First-principles data

Crystal; Symmetry; Functional; Result
LiCo(SeO₄)₂; C2/m; r²SCAN+U; "average Bader charge of Li 0.92 e; average Bader charge of Co 1.84 e; average Bader charge of Se 2.99 e; average Bader charge of O -1.09 e"
RbK₃O(NO₂)₂; Immm; DFT-r2SCAN; E_form -1.01 eV atom⁻¹
SrAl₂O(BO₃)₂; R3̄c; DFT-r2SCAN; "density of states effective mass for electrons 0.54 m0; effective density of states in the conduction band at 300 K 1e+19 cm^-3; energy offset of the second conduction band from the first 0.54 eV; hole mass 12 m0; hole density-of-states effective mass 17 m0; effective density of states at the valence band edge at 300 K 1.8e+21 cm^-3"
Ca₂BiSbO₆; R3; r²SCAN shifted to the HSE06 gap+SOC; "photon energy at which the direct absorption coefficient reaches 1 μm⁻¹ 3.69 eV; theoretical offset of the absorption onset above the band gap 0.35 eV; photon energy at which the direct absorption coefficient reaches 10 μm⁻¹ 3.79 eV; direct-transition absorption coefficient α(589 nm) 0.00 per μm; theoretical maximum power conversion efficiency of a 0.5 μm thick solar cell from direct absorption 0.5 %"
Sr₂Ni₃AgSb₄; P4̄m2; DFT-r2SCAN; "average Bader charge of Sr 1.40 e; average Bader charge of Ni -0.32 e; average Bader charge of Ag -0.28 e; average Bader charge of Sb -0.39 e"
CsNpTeSe; R3m; r²SCAN+rVV10; magnetic moment per atom 0.00 μ_B/atom
TlLa₃S₆; Cmc2₁; r²SCAN+rVV10; "main component Vzz of the EFG tensor at Tl -15.1 ×10²¹ V/m²; (Vxx − Vyy)/Vzz at the Tl site 0.32"
Y₆GeP₂S₃; C2/m; DFT-r2SCAN; "modulus of elasticity in shear 59.8 GPa; elastic modulus (E) 146 GPa; negative ratio of transverse to axial strain 0.22; mass density 4.68 g/cm^3; bulk modulus (K) 87.2 GPa; A^U 0.49"